Computed values

Compound, Case, Functional, Remark, "Core-level Mo 3d5/2 binding energy (from the Fermi level, calibrated to one measured line) [eV]", Core-level Mo 3d5/2 binding-energy shift (relative to the substrate's own line) [eV]
pristine molybdenum (110) substrate, "surface Mo atom (bonded to 10 Mo, and to Ti of the adsorbate; level with the adsorbate-free surface's top heavy atom; one of 2 alike) beside the adsorbed product of the step Ti(NMe2)3* → Ti(NMe2)2* + NMe2* (earlier: Ti(NMe2)4 dissociates at its bond to NMe2), adsorbed at a surface density of 0.89 × 10¹⁴ per cm²", PBEsol ΔSCF on r²SCAN+rVV10 geometries, "its lab check passed, but had no case like this; the product may have lower forms", 227.49, -0.41